Simulation summary

| Crystal | Space group | System | Functional | Remark | Result |
|---|---|---|---|---|---|
| cubic Ti₆AuIn | Pm3̄, no. 200 | at 1.5 GPa | HISS | - | calculated energy band gap 0.00 eV |
| orthorhombic Y₄IrTe₃ | Cmmm, no. 65 | Imma order | OFR2 | doubtful: it includes the strain energy of another functional's geometry | ΔE relative to the Cmmm configuration -0.029 meV/atom |
| rhombohedral BaZn₂Si | R3m, no. 160 | - | DFT-HSE06 | - | mean density of states in a window of roughly ±0.2 eV centred on EF 0.328 states/eV per atom; average electron speed at the Fermi level 4.274 10⁵ m/s; Voigt–Reuss–Hill shear modulus 27.52 GPa; E_Hill 67.28 GPa; elastic stiffness constant C11 85.91 GPa; elastic stiffness constant C12 26.31 GPa |
| trigonal Ba₃SrGe₂O₆ | P3̄m1, no. 164 | -2% biaxial strain in the (10-10) plane | rev-vdW-DF2 | doubtful | average electron effective mass 1.18 m_0 |
| Al4NP2As | Pmm2 | - | DFT-PBEsol | - | average volume per atom 17.8 Å³ per atom |
| Sc3Rh2Pt | P4/mmm | -1% biaxial strain in the (001) plane | DFT-r2SCAN | - | cell length a 3.196 angstrom; average distance from each atom to its closest neighbor 2.787 angstrom |
| tetragonal SnGe₄Se₃Te₂ | I4mm, no. 107 | -2% biaxial strain in the (110) plane | DFT-r2SCAN | - | energy difference ΔE with respect to the unstrained lattice 8.833 meV/atom; ⟨σ∥⟩ (tension positive) -2.776 GPa |
| orthorhombic Fe₇Ni | Pmmm, no. 47 | - | OFR2 | - | net magnetic moment μ 2.35 μB per atom |
| VNi5Cu2 | I4/mmm | +2.4% biaxial strain in the (001) plane | MACE-MPA-0 (machine-learned potential) | - | energy difference ΔE with respect to the unstrained lattice 9.764 meV/atom; ⟨σ∥⟩ (tension positive) 5.486 GPa |
| rhombohedral Mn₂S₃ | R3̄c, no. 167 | - | DFT-PBEsol | - | D_calc 4.749 g/cc; average distance from each atom to its closest neighbor 2.269 angstrom; cell length a 5.674 angstrom; c lattice constant 15.51 angstrom; mean S-site bond distance (CN = 4) 2.283 angstrom |
| monoclinic Sn₃SSe₅ | Cm, no. 8 | - | MGGAC | doubtful | hole conductivity effective mass (directional harmonic mean) 0.488 m_0 |
| trigonal AuCuIn₂Bi₄ | P3m1, no. 156 | - | DFT (LDA) | doubtful: it includes the strain energy of another functional's geometry | E_form 0.10 eV atom⁻¹ |